compound; space group; system; theory; remark; isotropic component of the boron-11 hyperfine interaction [MHz]; ¹¹B anisotropic hyperfine constant b (A∥ = a + 2b) [MHz]
h-BN; P6_3/mmc, #194; C_B–H_i center, at the measured lattice, charge +1, spin 1/2, about C3v symmetry, nucleus: B with 3 N at 1.43 to 1.47 Å, 2.9 Å from the atom with the most spin, mean of 6 alike; DFT-HSE06; "this charge is never the stable one; in a test radical the isotropic part was over 25% off the all-electron value"; -6.27; 1.01